DFT results

Task: estimate the GGA-PBEsol result for the (110) face of tetragonal Hf₂TiC₃ in No. 139 (slab thickness = 6.8 Å).
Answer: specific surface energy 1.90 J m⁻²

Task: estimate the GGA-PBE result for the (100) face of tetragonal MoCoNiCu in No. 119 (slab thickness = 7.2 Å).
Answer: specific surface energy 2.34 J m⁻²

Q: What does GGA-PBE give for the (11-20) surface of Nb2C in P-3m1 (6.3 Å film)?
A: The specific surface energy is 3.05 J m⁻².

Q: What does LDA give for the (010) face of orthorhombic ReCoP in No. 62 (slab thickness = 5.7 Å) (remark: doubtful: it includes the strain energy of another functional's geometry)?
A: The specific surface energy is 3.00 J m⁻².